Crystal	Space group	Case	Method	Remark	Result
orthorhombic RhSi (rhodium silicide)	Pnma	Li diffusion via vacancies, on Si's site, paired with a vacancy of Si, axes b < a < c	optB86b-vdW on r²SCAN geometries	not checked against measurements; activation energies built on it missed their lab check	migration energy along [010] 0.69 eV; upper limit on the migration energy for diffusion in all three dimensions 1.68 eV; highest saddle-point energy for solute jumps, relative to the most stable solute–vacancy pair 0.36 eV
gas-phase reaction Cu(dmap) → Cu + dmap	-	dmap: 1-dimethylamino-2-propoxo	CCSD(T)//PBE0-D3(BJ)	not checked against measurements; the program warned about an electronic state	DH_298 (bond dissociation enthalpy) 345.7 kJ mol⁻¹